DFT results

dissociation of adsorbed CHOH into adsorbed HCO and H on Mo(111) | r2SCAN+rVV10//rev-vdW-DF2 (remark: the same calculation in rev-vdW-DF2 missed its lab check) | reaction barrier measured from the adsorbed reactant 0.43 eV
transfer of the cyclic C(CHCH3)CHCHCHCHCH ligand from adsorbed Ru(cyclo[C(CHCH3)CHCHCHCHCH])(CH2CHCHCH2) to the Ru(0001) surface, giving Ru(CH2CHCHCH2)* and cyclo[C(CHCH3)CHCHCHCHCH]* | rev-vdW-DF2 (remark: this method missed its lab check; the saddle has no imaginary mode on a rigid slab; the barrier may be too low, as DFT didn't follow the whole path) | reaction barrier measured from the adsorbed reactant 0.44 eV